Relaxed structures from a DFT study of perovskite CaTiO3 with 1 Bi for Ca and 1 Na for Ca in 8 formula units; lowest arrangement found, stress-free

They can include metastable forms, forms that only their symmetry keeps from distorting, and reference structures, such as a clean host or a free molecule. Many lattices were held, and may come from another functional. Learned potentials proposed many of the starting structures, and made any amorphous part.

A crystal, started in the perovskite structure (BiCa6NaTi8O24), loosely relaxed in PBEsol with the lattice free:
{"group": "Pm", "cell": {"a": 7.626, "b": 7.615, "c": 7.666, "beta": 91.05}, "sites": [["Bi", "1b", 0.026, 0.5, 0.4698], ["Ca", "1a", 0.4767, 0, 0.0088], ["Ca", "1a", 0.487, 0, 0.5179], ["Ca", "1a", 0.9746, 0, 0.5143], ["Ca", "1b", 0.016, 0.5, 0.963], ["Ca", "1b", 0.5214, 0.5, 0.465], ["Ca", "1b", 0.5275, 0.5, 0.9767], ["Na", "1a", 0.9871, 0, 0.0023], ["O", "1a", 0.2263, 0, 0.6959], ["O", "1a", 0.2999, 0, 0.2781], ["O", "1a", 0.7183, 0, 0.2035], ["O", "1a", 0.7888, 0, 0.7721], ["O", "1b", 0.1983, 0.5, 0.2169], ["O", "1b", 0.277, 0.5, 0.7979], ["O", "1b", 0.7026, 0.5, 0.7179], ["O", "1b", 0.7781, 0.5, 0.2969], ["O", "2c", 0.0005, 0.2186, 0.2999], ["O", "2c", 0.2141, 0.2109, 0.9992], ["O", "2c", 0.293, 0.294, 0.5007], ["O", "2c", 0.4996, 0.2917, 0.2082], ["O", "2c", 0.4999, 0.2112, 0.7917], ["O", "2c", 0.7082, 0.2116, 0.4993], ["O", "2c", 0.7871, 0.296, 0.0003], ["O", "2c", 0.9998, 0.2867, 0.7106], ["Ti", "2c", 0.2507, 0.2445, 0.2337], ["Ti", "2c", 0.2554, 0.2502, 0.7408], ["Ti", "2c", 0.7479, 0.2471, 0.7395], ["Ti", "2c", 0.7531, 0.2464, 0.2341]]}

A crystal, started in the perovskite structure (BiCa6NaTi8O24), relaxed in PBEsol with the lattice free:
{"group": "Pm", "cell": {"a": 7.625, "b": 7.607, "c": 7.659, "beta": 91.08}, "sites": [["Bi", "1b", 0.9817, 0.5, 0.5311], ["Ca", "1a", 0.0192, 0, 0.4773], ["Ca", "1a", 0.0288, 0, 0.9829], ["Ca", "1a", 0.526, 0, 0.4813], ["Ca", "1b", 0.4746, 0.5, 0.5155], ["Ca", "1b", 0.4837, 0.5, 0.03], ["Ca", "1b", 0.9765, 0.5, 0.0171], ["Na", "1a", 0.5134, 0, 0.9867], ["O", "1a", 0.2041, 0, 0.7206], ["O", "1a", 0.2805, 0, 0.2973], ["O", "1a", 0.7089, 0, 0.2219], ["O", "1a", 0.7868, 0, 0.7918], ["O", "1b", 0.2238, 0.5, 0.2024], ["O", "1b", 0.3043, 0.5, 0.7759], ["O", "1b", 0.7226, 0.5, 0.6958], ["O", "1b", 0.8028, 0.5, 0.2757], ["O", "2c", 0.0034, 0.2094, 0.2043], ["O", "2c", 0.0039, 0.2947, 0.7845], ["O", "2c", 0.2127, 0.2885, 0.4959], ["O", "2c", 0.2902, 0.2142, 0.9973], ["O", "2c", 0.5034, 0.2136, 0.6991], ["O", "2c", 0.5041, 0.291, 0.2863], ["O", "2c", 0.7157, 0.2969, 0.9952], ["O", "2c", 0.7957, 0.2115, 0.4952], ["Ti", "2c", 0.2492, 0.2489, 0.2498], ["Ti", "2c", 0.2577, 0.2473, 0.758], ["Ti", "2c", 0.7442, 0.2462, 0.7589], ["Ti", "2c", 0.7495, 0.2455, 0.2514]]}

A crystal, started in the perovskite structure (BiCa6NaTi8O24), relaxed in r2SCAN+rVV10 with the lattice free:
{"group": "Pm", "cell": {"a": 7.631, "b": 7.617, "c": 7.657, "beta": 90.96}, "sites": [["Bi", "1b", 0.9819, 0.5, 0.5295], ["Ca", "1a", 0.019, 0, 0.4785], ["Ca", "1a", 0.028, 0, 0.9837], ["Ca", "1a", 0.5249, 0, 0.4816], ["Ca", "1b", 0.476, 0.5, 0.5149], ["Ca", "1b", 0.4844, 0.5, 0.0288], ["Ca", "1b", 0.9776, 0.5, 0.0166], ["Na", "1a", 0.513, 0, 0.9854], ["O", "1a", 0.2056, 0, 0.7206], ["O", "1a", 0.2794, 0, 0.2966], ["O", "1a", 0.7084, 0, 0.2199], ["O", "1a", 0.786, 0, 0.7921], ["O", "1b", 0.224, 0.5, 0.2032], ["O", "1b", 0.303, 0.5, 0.7764], ["O", "1b", 0.7241, 0.5, 0.6963], ["O", "1b", 0.8007, 0.5, 0.2766], ["O", "2c", 0.0029, 0.2106, 0.2049], ["O", "2c", 0.0039, 0.2932, 0.7846], ["O", "2c", 0.2128, 0.2879, 0.4963], ["O", "2c", 0.2909, 0.2138, 0.9976], ["O", "2c", 0.5034, 0.2141, 0.7002], ["O", "2c", 0.5038, 0.2901, 0.2868], ["O", "2c", 0.7156, 0.2963, 0.9953], ["O", "2c", 0.7948, 0.2112, 0.4953], ["Ti", "2c", 0.2505, 0.2487, 0.2494], ["Ti", "2c", 0.2577, 0.2472, 0.7578], ["Ti", "2c", 0.7443, 0.2458, 0.7585], ["Ti", "2c", 0.7498, 0.2449, 0.2503]]}

A crystal, started in the perovskite structure (BiCa6NaTi8O24), relaxed in LDA with the lattice free:
{"group": "Pm", "cell": {"a": 7.552, "b": 7.536, "c": 7.574, "beta": 91.16}, "sites": [["Bi", "1b", 0.9829, 0.5, 0.5292], ["Ca", "1a", 0.0205, 0, 0.4739], ["Ca", "1a", 0.0302, 0, 0.9812], ["Ca", "1a", 0.5298, 0, 0.4805], ["Ca", "1b", 0.4736, 0.5, 0.5165], ["Ca", "1b", 0.4832, 0.5, 0.0304], ["Ca", "1b", 0.9755, 0.5, 0.017], ["Na", "1a", 0.5152, 0, 0.9819], ["O", "1a", 0.2018, 0, 0.7203], ["O", "1a", 0.2815, 0, 0.3007], ["O", "1a", 0.7052, 0, 0.2201], ["O", "1a", 0.7848, 0, 0.7954], ["O", "1b", 0.2218, 0.5, 0.2025], ["O", "1b", 0.3037, 0.5, 0.7778], ["O", "1b", 0.7213, 0.5, 0.6959], ["O", "1b", 0.8038, 0.5, 0.2765], ["O", "2c", 0.0025, 0.2074, 0.2047], ["O", "2c", 0.003, 0.2939, 0.7874], ["O", "2c", 0.2113, 0.2892, 0.4974], ["O", "2c", 0.2918, 0.2119, 0.9987], ["O", "2c", 0.5024, 0.2129, 0.6983], ["O", "2c", 0.5034, 0.2927, 0.2883], ["O", "2c", 0.7143, 0.2988, 0.9965], ["O", "2c", 0.7957, 0.2094, 0.4965], ["Ti", "2c", 0.2521, 0.2482, 0.248], ["Ti", "2c", 0.2582, 0.2468, 0.7559], ["Ti", "2c", 0.7458, 0.2463, 0.7573], ["Ti", "2c", 0.7505, 0.2452, 0.2486]]}
